Formula  Space group  Functional  Result
TiNiRuRh  Pmmm  r2SCAN  modulus of the nickel nuclear quadrupole coupling e²Qq/h 1.08 MHz; Ni NQR frequency ν_NQR (highest line) 0.555 MHz; electric field gradient V_zz at Ru -3.76 ×10²¹ V/m²; (V_xx − V_yy)/V_zz at the Ru site 0.58; modulus of the ruthenium nuclear quadrupole coupling e²Qq/h 41.8 MHz; Ru NQR frequency ν_NQR (highest line) 11.9 MHz
Sr₂Pd₅Ag₅  Pmmm  r2SCAN  plasma frequency 4.28 eV; v_F,rms 7.48 ×10⁵ m/s; product of electrical resistivity ρ and carrier mean free path λ 21.1 ×10⁻¹⁶ Ω m²; lowest plasma frequency ω_p 3.76 eV; plasma frequency along the direction where it is highest 5.14 eV; resistivity × MFP along the best axis 16.4 ×10⁻¹⁶ Ω m²